Calculated properties

CuPt6Ta in No. 123 was studied in DFT (r2SCAN), where its plasma frequency equals 4.44 eV, its rms Fermi velocity equals 3.77 ×10⁵ m/s, its resistivity times mean free path equals 10.5 ×10⁻¹⁶ Ω m², its lowest plasma frequency equals 3.94 eV, its highest plasma frequency equals 4.67 eV and its resistivity times mean free path along best axis equals 9.72 ×10⁻¹⁶ Ω m².

Within DFT (r2SCAN), Pb2Ga2Ba3 in No. 71 is found to have a states at the Fermi level of 0.32 per eV per atom.